{"compound": "w-AlN", "system": "defect pair of Ti substituting for Al and Zn substituting for Al (Ti_Al–Zn_Al)", "method": "r2SCAN", "E_rel (lowest found at r = 4.37 Å, q = 0, zero at the nearest pair) [eV]": 0.27}